| Formula | Space group | System | Method | Surface energy per unit area [J/m²] |
|---|---|---|---|---|
| CaNi5Ge3 | P4/mbm | (001) surface, ending in half a plane of Ca over Ge | r²SCAN | 1.25 |
| Na3POS3 | Cmc21 | (100) surface, ending in Na over S | r²SCAN | 0.26 |
| V5Al2C3 | R-3m | (01-12) surface, ending in Al over V, V, C and VC | r²SCAN | 2.24 |
| Ga₄Pt₂Sc₃ | C2/m | (313̄) surface, terminated by Ga4Pt2Sc3 over Ga4Pt2Sc3 | r²SCAN | 1.66 |